Simulation summary

Ti_i in amorphous HfO$_2$, mean over cells' lowest sites by DD-PBE0 on r2SCAN geometries (remark: not checked against measurements; a learned potential made the glass) → transition level above valence band (+4/+3) 3.64 eV